Computed values

[GGA-PBE] rutile-type ZrO2 (remark: doubtful: it includes the strain energy of another functional's geometry): energy relative to the fluorite phase = -30.18 meV/atom
[SCAN] HfO2 (P4_2/nmc): energy relative to the fluorite phase = -44.03 meV/atom
[SevenNet-l3i5 (machine-learned potential)] CoSi2 (I4/mmm) (remark: doubtful: it relaxed to a cell whose proportions differ from the given one's by over 8%): energy relative to the fluorite phase = 229.1 meV/atom